Calculated properties

trigonal CaHfBr6 (P-31m, no. 162) | strained cells' stresses (r²SCAN+D3) | longitudinal elastic constant supplied to AMSET 17 GPa
tetragonal ordered Mg0.4Zn0.6Se0.2S0.8 (I-4m2, no. 119) | strained cells' stresses (r²SCAN) | longitudinal elastic constant supplied to AMSET 103 GPa
orthorhombic ZnAl2As4 (Pna21, no. 33), temperature: 300, bands: hse06, carriers: holes, doping: 19 | strained cells' stresses (r²SCAN) | longitudinal elastic constant supplied to AMSET 114 GPa
tetragonal ZnBe4S5 (I-4, no. 82), temperature: 900, bands: hse06, carriers: holes, doping: 19 | strained cells' stresses (r²SCAN) | longitudinal elastic constant supplied to AMSET 174 GPa
tetragonal Pt2TeBr2 (I-4m2, no. 119), temperature: 300, carriers: electrons, doping: 19 | strained cells' stresses (r²SCAN+D4) | longitudinal elastic constant supplied to AMSET 45 GPa
CaSiAsBr3 (P3m1), temperature: 300, carriers: holes, doping: 19 | strained cells' stresses (r²SCAN+D3) | longitudinal elastic constant supplied to AMSET 38 GPa
tetragonal CuBe2BS4 (I-4, no. 82), temperature: 600, bands: hse06, carriers: holes, doping: 19 | strained cells' stresses (r²SCAN) | longitudinal elastic constant supplied to AMSET 200 GPa
tetragonal Li6MgO4 (P42/nmc, no. 137), temperature: 300, bands: hse06, carriers: holes, doping: 19 | strained cells' stresses (r²SCAN) | longitudinal elastic constant supplied to AMSET 182 GPa
orthorhombic ordered GeSb0.5P1.5 (Pnma, no. 62), temperature: 300, bands: hse06, carriers: holes, doping: 19 | strained cells' stresses (r²SCAN) | longitudinal elastic constant supplied to AMSET 43 GPa
CaMgSn2O6 (R3), temperature: 300, carriers: electrons, doping: 19 | DFT (r2SCAN) | longitudinal elastic constant supplied to AMSET 237 GPa
cubic Au3NbTe4 (P-43m, no. 215), temperature: 300, bands: hse06, carriers: electrons, doping: 19 | strained cells' stresses (r²SCAN) | longitudinal elastic constant supplied to AMSET 54 GPa
monoclinic GaPN2 (P21, no. 4) | strained cells' stresses (r²SCAN) | longitudinal elastic constant supplied to AMSET 251 GPa
α-TeO2 (P41212), temperature: 300, bands: hse06, carriers: holes, doping: 19 | strained cells' stresses (r²SCAN) | longitudinal elastic constant supplied to AMSET 67 GPa
hexagonal YSeF (P-6m2, no. 187), temperature: 300, bands: hse06, carriers: holes, doping: 19 | strained cells' stresses (r²SCAN) | longitudinal elastic constant supplied to AMSET 166 GPa
triclinic CsBi2Br7 (P-1, no. 2) | strained cells' stresses (r²SCAN+rVV10) | longitudinal elastic constant supplied to AMSET 25 GPa
wolframite InTaO4 (P2/c), temperature: 300, bands: hse06, carriers: holes, doping: 19 | strained cells' stresses (r²SCAN) | longitudinal elastic constant supplied to AMSET 292 GPa
KLiS (P4/nmm) | strained cells' stresses (r²SCAN) | longitudinal elastic constant supplied to AMSET 56 GPa
trigonal BaMg2Sb2 (P-3m1, no. 164), temperature: 600, carriers: holes, doping: 19 | strained cells' stresses (r²SCAN+rVV10) | longitudinal elastic constant supplied to AMSET 78 GPa
tetragonal K2TiWN4 (I-4, no. 82), temperature: 300, bands: hse06, carriers: holes, doping: 19 | strained cells' stresses (r²SCAN) | longitudinal elastic constant supplied to AMSET 99 GPa
cubic Na3SbS3 (P213, no. 198) | strained cells' stresses (r²SCAN) | longitudinal elastic constant supplied to AMSET 42 GPa
NaNbO2 (P63/mmc), temperature: 300, bands: hse06, carriers: holes, doping: 19 | strained cells' stresses (r²SCAN) | longitudinal elastic constant supplied to AMSET 312 GPa
rhombohedral LiBiTe2 (R-3m, no. 166), temperature: 300, carriers: holes, doping: 19 | strained cells' stresses (r²SCAN+rVV10) | longitudinal elastic constant supplied to AMSET 63 GPa
trigonal CaAlTeBr3 (P3m1, no. 156), temperature: 300, carriers: holes, doping: 19 | strained cells' stresses (r²SCAN+D3) | longitudinal elastic constant supplied to AMSET 32 GPa
alpha-Si3N4 (P31c), temperature: 300, bands: hse06, carriers: electrons, doping: 19 | strained cells' stresses (r²SCAN) | longitudinal elastic constant supplied to AMSET 433 GPa